rev-vdW-DF2//r2SCAN+rVV10 predicts that the removal of one surface atom as Al(g) on initially bare Al(100), after adsorbing 0.8 I per nm² (1.27 nm² cell) (remark: not checked against measurements; an upper bound) has an energy of removal at the most favourable site found, using surface ligands where any are needed of 3.36 eV.
HSE06//r2SCAN+rVV10 gives the removal of one surface atom as GeCl2(g) on germanium (100)-(2×1) whose dimers each hold one OH and one hydrogen, all OH on the same side of the row, after 1.6 OH per nm² are replaced by chlorine (simulation cell with a 1.28 nm² cross-section parallel to the surface) (remark: not checked against measurements; an upper bound) an energy of removal at the most favourable site found, using surface ligands where any are needed of 3.59 eV.
r2SCAN+rVV10 predicts that the removal of one surface atom as PI3(g) on InP(110) surface carrying 2.7 adsorbed iodine atoms per nm², with no adsorbates beforehand (simulation cell with a 1.47 nm² cross-section parallel to the surface) (remark: not checked against measurements; a rebuilt layer, which a real surface needn't reach; an upper bound) has an energy of removal at the most favourable site found, using surface ligands where any are needed of 4.93 eV.
rev-vdW-DF2//r2SCAN+rVV10 gives the removal of one surface atom as Rh(g) on initially bare Rh(100), after adsorbing 7.0 Br per nm² (1.15 nm² cell) (remark: not checked against measurements; an upper bound; its electronic state is in doubt; r2SCAN+rVV10's magnetism here may be an artefact) an energy of removal at the most favourable site found, using surface ligands where any are needed of 6.13 eV.
r2SCAN+rVV10 predicts that the removal of one surface atom as RuF2(g) on F/O/Ru(0001) coadsorption system (15.9 F/nm² added to 1/4 ML of hcp-site O in a 2×2 pattern) (simulation cell with a 1.01 nm² cross-section parallel to the surface) (remark: not checked against measurements; a rebuilt layer, which a real surface needn't reach; an upper bound) has an energy of removal at the most favourable site found, using surface ligands where any are needed of 3.90 eV.
rev-vdW-DF2//r2SCAN+rVV10 gives the removal of one surface atom as YCl3(g) on bixbyite-type Y2O3(111) prehydroxylated with 3.1 OH/nm² in bridge sites, after uptake of 2.1 HCl/nm² (simulation cell with a 1.94 nm² cross-section parallel to the surface) (remark: not checked against measurements; a rebuilt layer, which a real surface needn't reach; an upper bound) an energy of removal at the most favourable site found, using surface ligands where any are needed of 8.05 eV.
rev-vdW-DF2//r2SCAN+rVV10 gives the removal of one surface atom as H2O(g) on otherwise bare anatase TiO2(001) slab carrying 7.0 adsorbed HBr per nm² (simulation cell with a 1.28 nm² cross-section parallel to the surface) (remark: not checked against measurements; a rebuilt layer, which a real surface needn't reach; an upper bound; the starting surface has a lower form) an energy of removal at the most favourable site found, using surface ligands where any are needed of 1.00 eV.
rev-vdW-DF2//r2SCAN+rVV10 gives the removal of one surface atom as InCl(g) on In0.5Ga0.5As(110) surface carrying 8.2 adsorbed chlorine atoms per nm², with no adsorbates beforehand (simulation cell with a 1.46 nm² cross-section parallel to the surface) (remark: not checked against measurements; a rebuilt layer, which a real surface needn't reach; an upper bound; the alloy is an ordered stand-in) an energy of removal at the most favourable site found, using surface ligands where any are needed of 1.09 eV.